Computed values

BaMgAg2In (I-4m2) | r2SCAN | In quadrupolar coupling constant CQ (absolute value): 102 MHz | frequency of the uppermost In NQR line: 17.0 MHz
orthorhombic CCaPRu₂ (Cmcm) | r2SCAN | Ru quadrupolar coupling constant CQ (absolute value): 83.1 MHz | frequency of the uppermost Ru NQR line: 22.4 MHz | zz component of the C electric-field-gradient tensor in its principal axis system: -3.07 ×10²¹ V/m² | carbon electric field gradient (EFG) asymmetry parameter: 0.42 | zz component of the P electric-field-gradient tensor in its principal axis system: -0.96 ×10²¹ V/m² | phosphorus electric field gradient (EFG) asymmetry parameter: 0.48
monoclinic NiSrTe₃Y (C2/m) | r²SCAN+rVV10 | Ni quadrupolar coupling constant CQ (absolute value): 43.7 MHz | frequency of the uppermost Ni NQR line: 22.0 MHz
orthorhombic AsNiSb (Pmn2₁) | r2SCAN | Sb quadrupolar coupling constant CQ (absolute value): 131 MHz | frequency of the uppermost Sb NQR line: 37.8 MHz | zz component of the As electric-field-gradient tensor in its principal axis system: 8.39 ×10²¹ V/m² | arsenic electric field gradient (EFG) asymmetry parameter: 0.04 | As quadrupolar coupling constant CQ (absolute value): 63.1 MHz | frequency of the uppermost As NQR line: 31.6 MHz
trigonal Cl₆CrRbSr (P3̄1c) | r²SCAN+U+rVV10 | Sr quadrupolar coupling constant CQ (absolute value): 34.1 MHz | frequency of the uppermost Sr NQR line: 5.68 MHz | zz component of the Cr electric-field-gradient tensor in its principal axis system: -0.162 ×10²¹ V/m² | chromium electric field gradient (EFG) asymmetry parameter: 0.00 | Cr quadrupolar coupling constant CQ (absolute value): 0.589 MHz | frequency of the uppermost Cr NQR line: 0.294 MHz
trigonal F₉K₃Mg₂V (P3̄m1) | r²SCAN+U | V quadrupolar coupling constant CQ (absolute value): 0.148 MHz | frequency of the uppermost V NQR line: 0.032 MHz
monoclinic CLa₂Ru₂Si₂ (C2/m) | r2SCAN | Ru quadrupolar coupling constant CQ (absolute value): 31.0 MHz | frequency of the uppermost Ru NQR line: 9.04 MHz | zz component of the Si electric-field-gradient tensor in its principal axis system: 3.63 ×10²¹ V/m² | silicon electric field gradient (EFG) asymmetry parameter: 0.58 | zz component of the C electric-field-gradient tensor in its principal axis system: -3.14 ×10²¹ V/m² | carbon electric field gradient (EFG) asymmetry parameter: 0.21
Na2Cu2TiTe4 (C2/m) | r²SCAN+rVV10 | Cu quadrupolar coupling constant CQ (absolute value): 4.35 MHz | frequency of the uppermost Cu NQR line: 2.20 MHz | zz component of the Ti electric-field-gradient tensor in its principal axis system: -1.60 ×10²¹ V/m² | titanium electric field gradient (EFG) asymmetry parameter: 0.64 | Ti quadrupolar coupling constant CQ (absolute value): 9.56 MHz | frequency of the uppermost Ti NQR line: 1.96 MHz